Calculated properties

At the r2SCAN meta-GGA level, a (11-20)-oriented SrCuBi surface in P-6m2 (13.6 Å film) shows a CBM depth below vacuum of 3.36 eV.

According to PBEsol+DMFT, V3AsN in Cmcm has a largest long-lived d-shell local moment in the paramagnetic state of 0.278 Bohr magnetons, a maximum instantaneous local moment of a d shell of 1.863 Bohr magnetons and a quasiparticle mass enhancement of 1.365.

According to r2SCAN meta-GGA, MgNb2Ir3 in P4/mmm has an average volume per atom of 15.6 Å^3/atom.

At the rev-vdW-DF2 level, a sheet of Hf3SnSe6Te2 in Cm (2 layers) (remark: doubtful) shows an E_vac − EF of 5.58 eV.